Simulation summary

| Crystal | Symmetry | Case | Method | Remark | Result |
|---|---|---|---|---|---|
| cubic vanadium nitride | - | isolated Cu impurity | r2SCAN | it replaces V; with a chemical potential of -1.42 eV for the replaced atom | solution energy relative to the elemental solute 2.17 eV |
| B2 RuAl | Pm-3m | dilute Mn solute | r2SCAN | it replaces Al; with a chemical potential of -1.42 eV for the replaced atom | solution energy relative to the elemental solute -0.46 eV |
| orthorhombic RhTbZn | Pnma, No. 62 | isolated Al impurity | r2SCAN | it replaces Zn; with a chemical potential of -0.47 eV for the replaced atom | solution energy relative to the elemental solute -1.04 eV |
| monoclinic CaGa₄ | C2/m, No. 12 | isolated Ge impurity | r2SCAN | it replaces Ga; with a chemical potential of -0.17 eV for the replaced atom | solution energy relative to the elemental solute 0.34 eV |
| L12 titanium trialuminide | Pm3̄m, No. 221 | isolated Si impurity | r2SCAN | it replaces Al; with a chemical potential of -0.22 eV for the replaced atom | solution energy relative to the elemental solute 0.34 eV |
| cubic titanium carbide | - | isolated As impurity | r2SCAN | it replaces C; with a chemical potential of -0.93 eV for the replaced atom | solution energy relative to the elemental solute 1.43 eV |
| ScZrN2 | P4/mmm | dilute Si solute | r2SCAN | it replaces Zr; with a chemical potential of -2.95 eV for the replaced atom | solution energy relative to the elemental solute 2.32 eV |
| hexagonal Sb₂Te | P3̄m1, No. 164 | isolated Si impurity | r2SCAN+rVV10 | it replaces Sb; with a chemical potential of 0.0 eV for the replaced atom | solution energy relative to the elemental solute 0.50 eV |
| δ-tungsten mononitride | P6̄m2, No. 187 | isolated Mo impurity | r2SCAN | it replaces W; with a chemical potential of 0.0 eV for the replaced atom | solution energy relative to the elemental solute -0.64 eV |
| cubic MnGe (manganese monogermanide) | P2₁3, No. 198 | isolated P impurity | r2SCAN | it replaces Ge; with a chemical potential of 0.0 eV for the replaced atom | solution energy relative to the elemental solute -0.52 eV |
| MnGaGe | P4/nmm | dilute Pd solute | r2SCAN | it replaces Mn; with a chemical potential of -0.4 eV for the replaced atom | solution energy relative to the elemental solute -0.71 eV |
| Ti3AlN | Pm-3m | dilute Ni solute | r2SCAN | it replaces Al; with a chemical potential of -0.78 eV for the replaced atom | solution energy relative to the elemental solute -0.58 eV |
| hexagonal Sn₃Y₅ | P6₃/mcm, No. 193 | isolated S impurity | r2SCAN | it replaces Sn; with a chemical potential of -2.31 eV for the replaced atom | solution energy relative to the elemental solute -3.15 eV |
| SrAl4 | I4/mmm | dilute Si solute | r2SCAN | it replaces Al; with a chemical potential of -0.2 eV for the replaced atom | solution energy relative to the elemental solute -0.16 eV |
| tetragonal CaIrZn₃ | P4/nmm, No. 129 | isolated Sn impurity | r2SCAN | it replaces Zn; with a chemical potential of -0.19 eV for the replaced atom | solution energy relative to the elemental solute -0.21 eV |
| Heusler Co₂FeSi | - | dilute B replacing Si | r2SCAN | with a chemical potential of -1.23 eV for the replaced atom | solution energy relative to the elemental solute 0.69 eV |
| tetragonal B₂Nb₃ | P4/mbm, No. 127 | isolated Al impurity | r2SCAN | it replaces Nb; with a chemical potential of -0.16 eV for the replaced atom | solution energy relative to the elemental solute 0.20 eV |
| tetragonal SrRuO₃ (SRO) | I4/mcm, No. 140 | isolated Sc impurity | r2SCAN | it replaces Ru; with a chemical potential of -1.12 eV for the replaced atom | solution energy relative to the elemental solute -8.43 eV |
| tetragonal Mg₂Pt | I4/mcm, No. 140 | isolated In impurity | r2SCAN | it replaces Mg; with a chemical potential of -0.34 eV for the replaced atom | solution energy relative to the elemental solute -0.12 eV |
| alpha-tungsten | - | isolated Y impurity | r2SCAN | it replaces W | solution energy relative to the elemental solute 2.37 eV; ΔH_sol at saturation 2.37 eV; solute misfit volume 6.5 Å³ per solute atom; strongest solute–vacancy binding energy among neighboring sites 0.70 eV |
| tetragonal In₅PrRh | P4/mmm, No. 123 | isolated La impurity | r2SCAN | it replaces Pr; with a chemical potential of -2.47 eV for the replaced atom | solution energy relative to the elemental solute -2.49 eV |
| monoclinic Pt₅Se₄ | P2₁/c, No. 14 | isolated Ba impurity | r2SCAN | it replaces Se; with a chemical potential of -0.84 eV for the replaced atom | solution energy relative to the elemental solute -0.60 eV |
| CoPt3 | Pm-3m | dilute Mo solute | r2SCAN | it replaces Co; with a chemical potential of -0.44 eV for the replaced atom | solution energy relative to the elemental solute -1.18 eV |
| orthorhombic C₂DyFe | Amm2, No. 38 | isolated Cr impurity | r2SCAN | it replaces Fe; with a chemical potential of 0.0 eV for the replaced atom | solution energy relative to the elemental solute 0.11 eV |